Computed values

r²SCAN predicts that AgCdF4 [I4/mcm] has an electron band mass of 28.00 m₀.
r²SCAN predicts that LiSnSbS4 [Imma] has an electron band mass of 0.50 m₀.
r2SCAN+U+rVV10 gives UTiI6 [C2/m] an electron band mass of 2.30 m₀.
r²SCAN gives La4PdO7 [C2/m] an electron band mass of 0.52 m₀.
r2SCAN+U gives La2CoPtO6 [R-3] an electron band mass of 2.50 m₀.
r2SCAN+rVV10 gives Ba3Sn2P4 [P21/c] an electron band mass of 0.42 m₀.
r²SCAN predicts that SrY2RhO6 [P21/c] has an electron band mass of 26.00 m₀.
r2SCAN+rVV10 gives C13H10Br2FNO [P-1] an electron band mass of 3.00 m₀.
r²SCAN predicts that Li5RhO4 [P2/m] has an electron band mass of 4.20 m₀.
r²SCAN predicts that zinc-blende beryllium polonide [F-43m] has an electron band mass of 0.36 m₀.
r²SCAN predicts that Sr2CdReO6 [C2/m] has an electron band mass of 2.80 m₀.
r²SCAN predicts that Li3CuF7 [Cm] has an electron band mass of 1.60 m₀.